* substitutional nitrogen impurity (N_O) in amorphous In-Ga-Zn-O of composition In:Ga:Zn = 4:1:1, at an O site originally bonded to Zn at 2.02 Å, In at 2.16 Å, In at 2.16 Å, In at 2.39 Å: DD-PBE0 (remark: a learned potential made the glass; not checked against measurements, and a related check on crystals missed; one site in one model) reaction energy ΔE for V_O (charge 0) + ½N₂ → filled site (charge -1) with E_F at the conduction band minimum (negative if favourable) 0.30 eV, reaction energy ΔE for V_O (charge +2) + ½N₂ → filled site (charge -1) with E_F at the conduction band minimum (negative if favourable) 0.15 eV